| Formula | Space group | Functional | E_surf [J/m²] |
|---|---|---|---|
| Co3 Fe2 Ga1 (10-13) surface | P-3m1, #164 | DFT (r2SCAN) | 2.50 |
| Au1 K1 Te1 (11-23) surface | P63/mmc, #194 | DFT (r2SCAN) | 0.25 |